Simulation summary

With r²SCAN, we obtain for the (111) MnAl$_{2}$Si surface (P4$_{2}$/mnm) (no spin) (remark: may be polar) a γ$_{surf}$ of 1.76 J/m².

With r²SCAN, we obtain for the (01-11) surface of EuGe2-type CaSi2 (P-3m1) a γ$_{surf}$ of 0.69 J/m².

With r2SCAN+rVV10, we obtain for the (100) NaB$_{3}$H$_{8}$ surface (Pmn2$_{1}$) a γ$_{surf}$ of 0.15 J/m².

Calculations on the (10-10) surface of Ti3Se4 (P63/m) with r²SCAN yield a γ$_{surf}$ of 0.62 J/m².

Calculations on the (221) surface of Si2ON2 (Cmc21) with r²SCAN (remark: may be polar) yield a γ$_{surf}$ of 2.62 J/m².

With r²SCAN, we obtain for the (31-2) surface of Sc4TiN5 (C2/m) a γ$_{surf}$ of 1.37 J/m².

Calculations on the (001) surface of NaBeAsO4 (I-4) with r²SCAN yield a γ$_{surf}$ of 0.97 J/m².

Calculations on the (101) AgAlGeSe$_{4}$ surface (I$\bar{4}$) with r²SCAN yield a γ$_{surf}$ of 0.45 J/m².

Calculations on the (10$\bar{1}$) Y$_{4}$Ni$_{2}$Zn$_{3}$ surface (P2/m) (no spin) with r²SCAN yield a γ$_{surf}$ of 1.12 J/m².

With r²SCAN, we obtain for the (10$\bar{1}$0) Li$_{2}$Pd surface (P6/mmm) a γ$_{surf}$ of 0.74 J/m².

Calculations on the (111) HfZrO$_{4}$ surface (P$\bar{1}$) with r2SCAN+rVV10 yield a γ$_{surf}$ of 1.43 J/m².

Calculations on the (010) Cs$_{3}$AuPb$_{4}$ surface (Pmmn) (another cut) with r²SCAN (remark: may be polar) yield a γ$_{surf}$ of 0.35 J/m².

Calculations on the (112) Ti$_{2}$Fe$_{3}$Pt$_{3}$ surface (Pmmm) with r²SCAN yield a γ$_{surf}$ of 2.06 J/m².

Calculations on the (110) Rb$_{2}$NiO$_{2}$ surface (I4/mmm) with r2SCAN+U yield a γ$_{surf}$ of 0.21 J/m².

Calculations on the (10$\bar{1}$4) SrAl$_{2}$As$_{2}$O$_{7}$ surface (R32) with r²SCAN yield a γ$_{surf}$ of 0.95 J/m².

With r²SCAN, we obtain for the (31$\bar{1}$) SrNb$_{2}$O$_{6}$ surface (C2/c) a γ$_{surf}$ of 0.72 J/m².